{"compound": "wurtzite aluminum nitride", "space_group": "P63mc", "system": "defect pair of a boron dopant on an aluminum site and a vacant aluminum site (BAl–VAl), charge -2, spin 1/2, about C1 symmetry, nucleus: Al with 4 N at 1.88 to 1.94 Å, 1.94 Å from the atom with the most spin", "method": "HSE06", "remark": "the isotropic part lacks core polarization", "principal ²⁷Al hyperfine value (smallest in size) [MHz]": -27.4, "principal ²⁷Al hyperfine value (middle in size) [MHz]": -29.6, "principal ²⁷Al hyperfine value (largest in size) [MHz]": -30.1}
{"compound": "alpha-Al2O3", "space_group": "R-3c", "system": "C on Al's site next to interstitial H, charge -1, spin 1/2, about C1 symmetry, nucleus: Al with 6 O at 1.83 to 2.02 Å, 2.94 Å from the atom with the most spin", "method": "HSE06", "remark": "this charge is never the stable one; the isotropic part lacks core polarization", "principal ²⁷Al hyperfine value (smallest in size) [MHz]": 6.44, "principal ²⁷Al hyperfine value (middle in size) [MHz]": 6.66, "principal ²⁷Al hyperfine value (largest in size) [MHz]": 9.69}